First-principles data

Ge2 Pb1 Rb2 Te4 [C2/m] by DFT-PBEsol => energy of formation -0.5 eV/atom
Al3 Co1 Ni1 [Imm2] by DFT (r2SCAN) => density of states within about 0.2 eV of the Fermi level 0.581 states/eV per atom
As2 Ba3 O1 Zn1 [P4/mmm] by DFT (r2SCAN) => volume 33 Å³/atom
C1 Ge7 Si2 [R3m], under 12 GPa by HLE17 => density of states within about 0.2 eV of the Fermi level 0.056 states/eV per atom
Ba2 Fe2 Li1 N3 [C2/c] by DFT-PBEsol => net moment 0.0 μB/atom
Co4 Ni1 Pd3 [Immm] by DFT-PBEsol => volume 12 Å³/atom
Ga4 Nb3 O16 Ta1 [C2], uniaxial [001] strain of -3.6%, laterally clamped by PET-OMat-S+D3(BJ) (machine-learned potential) => energy relative to the unstrained cell 14.34 meV/atom, uniaxial stress, positive in tension -11.96 GPa
Ba4 Bi2 S1 [I4/mmm], under 4.5 GPa by hybrid DFT (HSE06) => volume 40 Å³/atom